DFT results

Crystal  Space group  Theory  Result
Co3 Fe2 Th1  Cmmm  r²SCAN  theoretical density 9.76 g/cm^3; energy relative to the most stable decomposition products 150 meV per atom; E_coh per atom 4.96 eV atom⁻¹; density of states at the Fermi level 0.71 per eV per atom
Ti3Bi  Pm-3n  GGA-PBE  magnetic moment 0.00 μB per atom
MnFeCrS4  Imma  r²SCAN  formation enthalpy -0.92 eV atom⁻¹
F7 Na1 Y2  Cmc21  GGA-PBE  theoretical electronic band gap 6.88 eV